First-principles data

crystal & symmetry & functional & bulk modulus K [GPa] \\
\hline
B4PN3 & P-43m & PET-MAD-S 1.6 (machine-learned potential) & 271 \\
Cd₄S₂SeTe & #25 & Stillinger-Weber (force field) & 54 \\
SSeTe₄Zn₆ & #115 & PET-OMAD-S (machine-learned potential) & 55 \\
C₂GaV & #156 & PET-OMAD-S (machine-learned potential) & 144 \\
As₂FeMo & #31 & PET-OMat-S (machine-learned potential) & 135 \\
TaNb3 & Fm-3m & DFT-PBE & 177 \\
C₁₀NbTa₈W & #10 & PET-OMat-S (machine-learned potential) & 323 \\
MoSeTe & #8 & PET-OMAD-S+D3(BJ) (machine-learned potential) & 69 \\